DFT results

Crystal & Space group & Method & Result \\
\hline
BaMgGa & P4/nmm, #129 & r2SCAN & calculated density 4.18 g cm⁻³; energy above the convex hull of competing phases -22 meV atom⁻¹; cohesive energy per atom 2.57 eV atom⁻¹; electronic density of states at the Fermi level N(E$_F$) 0.69 per eV per atom \\
Rh2Sb & Fm-3m & r2SCAN & calculated density 10.08 g cm⁻³; cohesive energy per atom 4.82 eV atom⁻¹; electronic density of states at the Fermi level N(E$_F$) 0.401 per eV per atom \\
GaTaO$_4$ (gallium tantalate) & C2/m, #12 & r2SCAN & calculated density 7.01 g cm⁻³; energy above the convex hull of competing phases 11 meV atom⁻¹; cohesive energy per atom 6.37 eV atom⁻¹ \\
Y$_3$NiSi$_3$ & Imm2, #44 & r2SCAN & calculated density 4.77 g cm⁻³; energy above the convex hull of competing phases 52 meV atom⁻¹; cohesive energy per atom 5.28 eV atom⁻¹; electronic density of states at the Fermi level N(E$_F$) 0.53 per eV per atom \\